1T-VSe$_{2}$, scheme: MBD-FI, parts: layers | HSE06+MBD-FI (on r²SCAN+rVV10's structures) | E$_{exf}$ (HSE06+MBD-FI): 19.7 meV/Å^2